Crystal; Symmetry; System; Method; Result
Ti4CN; I-4m2; -; GGA-PBEsol; "lattice constant a 4.157 Å; lattice constant c 8.801 Å; density 4.748 g/cm³; mean distance to the nearest neighbour 2.056 Å; shortest distance from Ti to its first shell of neighbours 2.045 Å; longest distance from Ti to its first shell of neighbours 2.085 Å"
Ga6P4SbAs; Pm; -1.2% biaxial strain in the (001) plane; GGA-PBEsol; "lattice constant a 6.759 Å; lattice constant b 3.901 Å; lattice constant c 9.722 Å; density 4.787 g/cm³; mean distance to the nearest neighbour 2.367 Å; shortest distance from Sb to its first shell of neighbours 2.530 Å"